Computed values

At the r2SCAN level, Ba2CaIn2O6 (space group I4/mmm) shows an effective hole mass parallel to the ab plane of 0.67 m_0.
According to r2SCAN+rVV10, PtTe2F (space group C2/m) has an energy above the convex hull of 94 meV per atom, a cohesion energy of 3.91 eV/atom, a crystallographic density D_x of 8.63 g/cc and a formation energy E_f calculated with spin–orbit coupling (SOC) of -0.887 eV/atom.
According to r2SCAN, CoCu2Zr3 (space group Cmmm) has a volume per atom of 17.1 Å^3/atom.
At the r2SCAN level, Pd6ScTl (space group P4/mmm) shows an E_form of -0.55 eV/atom.
According to r2SCAN+rVV10, Br7Cl5Sr6 (space group Amm2) has a m_e* of 0.42 m_0.
According to r2SCAN, Al5Ti (space group P6_322) has an ε_1 at 633 nm of -4.5 and an imaginary relative permittivity (2nk) at 633 nm of 29.
According to HSE06, Ca3O14Sb3Y2 (space group C2/m) has a calculated energy gap for one spin direction of 4.63 eV.
According to r2SCAN+U, Li2NiO3 (space group C2/m) has an electron effective mass along a direction 9° from [101] of 1.2 m_0, a m_e*[010] of 2.3 m_0 and an electron effective mass along a direction 10° from [10−1] of 3.7 m_0.